Compound	System	Functional	Remark	Result
amorphous oxide of Ga and Zn in the atomic ratio 5:1	O atom (neighbours Ga at 1.89 Å (which has 4 O), Ga at 1.94 Å (4 O), Zn at 2.01 Å (4 O); 2.6 Å from the defect) at an O vacancy holding one H (charge 0; as H on metal; the missing O was bonded to 3 Ga; nearest metals Ga at 1.6 Å, Ga at 1.7 Å, Ga at 1.9 Å, Zn at 3.2 Å and Ga at 3.3 Å)	r²SCAN	not checked against measurements; a learned potential made the glass; this form is never the stable one in HSE06	oxygen-17 isotropic hyperfine coupling (HFC) -195 MHz; principal ¹⁷O hyperfine coupling constant of smallest magnitude -177 MHz; intermediate-magnitude principal component of the oxygen-17 hyperfine interaction -178 MHz; principal ¹⁷O HFCC (largest in magnitude) -228 MHz
monoclinic hafnium(IV) oxide	W incorporated on the Hf sublattice	r²SCAN	-	Bader charge of the W atom in charge state +2 3.15 e; Bader charge of the W atom in charge state +1 2.82 e; Bader charge of the W atom in charge state 0 2.46 e; Bader charge of the W atom in charge state -1 2.10 e
Si-doped tetragonal ZrO₂ (P42/nmc) with 6.25% of the cation sites substituted	-2% biaxial strain relative to the polar phase's (001) plane, lowest-energy orientation for this phase, one Zr₃₀Si₂O₆₄ SQS cell	LDA	the same calculation in r2SCAN+rVV10 missed its lab check	energy above the polar Pca2_1 film -54.3 meV per formula unit
the gas-phase dissociative electron attachment e⁻ + Si(OH)3(OMe) → Si(OH)3⁻ + OCH3	-	B2GP-PLYP-D3(BJ)//ωB97X-D3(BJ)	not checked against measurements	thermodynamic threshold (T = 0 K) 4.05 eV